LaPdHg (P-62m) was studied in DFT (r2SCAN), where its avg. Bader charge (La) equals 1.51 e, its avg. Bader charge (Pd) equals -0.91 e and its avg. Bader charge (Hg) equals -0.59 e.

Sc2Nb4Zn3C3 (C2/c) was studied in DFT (r2SCAN), where its avg. Bader charge (Sc) equals 1.62 e, its avg. Bader charge (Nb) equals 1.20 e, its avg. Bader charge (Zn) equals -0.75 e and its avg. Bader charge (C) equals -1.93 e.